First-principles data

Formula  Symmetry  System  Functional  Result
Mg<sub>2</sub>SiSe<sub>4</sub>  I-42m  -  PET-OMat-S (machine-learned potential)  elastic constant C44 16.35 GPa; Poisson's ratio (Hill average) 0.333; longitudinal speed of sound in a polycrystal 3.530 km/s; transverse speed of sound in a polycrystal 1.766 km/s; elastic Debye temperature 194.9 K
NaLuO<sub>2</sub>  P6<sub>3</sub>/mmc  [1-100] axis strained by +2%, remaining dimensions unchanged  DFT (LDA)  calculated band gap 3.21 eV
SrCaCdTeO<sub>6</sub>  Cm  -  DFT-PBEsol  formation energy -2.00 eV per atom
Co<sub>4</sub>ZrTaSi<sub>4</sub>  Cmmm  biaxially strained by +1.6% in the (001) plane  MS-B86bl  density of states within about 0.2 eV of the Fermi level 0.417 states/eV per atom; energy relative to the unstrained cell 9.105 meV/atom; mean in-plane stress, positive in tension 6.986 GPa